First-principles data

| Compound | Space group | Method | Tuned share of exact exchange at short range [%] | Spread of the Wannier function that it's tuned on [Å²] |
|---|---|---|---|---|
| In2MoO6 | P42/mnm | an optimally tuned hybrid (PBE-based) | 19.7 | 1.15 |
| MgCd3Se4 | P-43m | an optimally tuned hybrid (PBE-based) | 35.6 | 2.70 |
| tetragonal Zr2TiO6 (zirconium titanium oxide) | P4_2/mnm | an optimally tuned hybrid (PBE-based) | 23.6 | 1.11 |
| stannite CuZn2GaSe4 | I-42m | an optimally tuned hybrid (PBE-based) | 32.9 | 2.36 |
| monoclinic Ag2HgSiSe2S2 | C2 | an optimally tuned hybrid (PBE-based) | 29.7 | 2.39 |
| ZnC2O4N4H6 | Pc | an optimally tuned hybrid (PBE-based) | 35.8 | 2.30 |
| Cu2MgSiTeSe3 | Cm | an optimally tuned hybrid (PBE-based) | 27.5 | 0.71 |
| wurtz-stannite Cu2HgSiS4 | - | an optimally tuned hybrid (PBE-based) | 26.8 | 0.63 |